Within Boltzmann equation in PET-MAD, on a structure that the potential relaxed and DFT didn't, tetragonal Pb3O4 (temperature: 300) is found to have a MLIP-BTE ⟨κ_lat⟩ at room temperature of 1.75 W/(m·K), a highest principal lattice thermal conductivity at room temperature from the Peierls–Boltzmann equation with a machine-learned force field of 2.02 W/(m·K), a lattice thermal conductivity along the least conductive direction at room temperature (BTE, machine-learned potential) of 1.61 W/(m·K), a κ_L,max/κ_L,min at room temperature (MLIP, BTE) of 1.26, an average isotopically pure lattice thermal conductivity at room temperature (BTE, machine-learning potential) of 1.76 W/(m·K) and an average phonon broadening relative to mode frequency at room temperature from the BTE with a machine-learning force field of 4.50 %.
In the lab, AlN (P63mc) shows a thermal conductivity of 2.5 W/(cm K) (wurtzite, single crystal, 300 K) and a thermal conductivity of 170 W/(m K) (manufacturer's data). Within r2SCAN meta-GGA, AlN is found to have a r2SCAN-BTE κ_l ∥ a at room temperature of 349.49 W/(m·K), a BTE-calculated b-direction phonon thermal conductivity κ_ph at room temperature in r2SCAN of 349.49 W/(m·K), a r2SCAN BTE lattice thermal conductivity along c at room temperature of 311.76 W/(m·K), a phonon mean free path at 50% cumulative lattice thermal conductivity at room temperature (BTE, r2SCAN) of 272.7 nm, an isotopically pure average lattice thermal conductivity at room temperature (r2SCAN, BTE) of 337.22 W/(m·K) and a four-phonon scattering rate of heat-carrying phonons normalized to their total rate at room temperature (Boltzmann equation, r2SCAN functional) of 2.1 %.
Within r2SCAN meta-GGA, LiAsP2S6 (R3) is found to have an optical dielectric constant calculated with r2SCAN of 6.57.
Within r2SCAN meta-GGA, Mg5HgS6 (C2/c) is found to have a bulk elastic modulus of 80 GPa.
Within r2SCAN+rVV10, the HgTaSe2 (0001) surface (P-6m2) is found to have a surface energy of 0.23 J m-2.
Within Boltzmann equation in r2SCAN+rVV10, CaZnBr4 (Pnma) (temperature: 300) is found to have an average lattice thermal conductivity at room temperature (r2SCAN+rVV10) of 0.60 W/(m·K), a lowest principal lattice thermal conductivity at room temperature from the phonon Boltzmann equation with r2SCAN force constants of 0.57 W/(m·K), an anisotropy factor κ_lat(max)/κ_lat(min) at room temperature from the BTE with the r2SCAN meta-GGA of 1.14, a mean relative phonon linewidth at room temperature (BTE, r2SCAN) of 4.86 % and a coherence fraction κ_C/(κ_P + κ_C) at room temperature from r2SCAN BTE calculations of 28.64 %.
Within r2SCANh, Ga5Al5Sb8As2 (P2) is found to have a net magnetic moment μ of 0.00 μ_B/atom.
HfTi3O8 (P-4m2) (gap: G0W0) was studied in the Bethe-Salpeter equation (on r2SCAN's bands, from G0W0's gap), where its calculated excitation energy of the lowest bright exciton (using the G0W0 quasiparticle gap) equals 3.92 eV.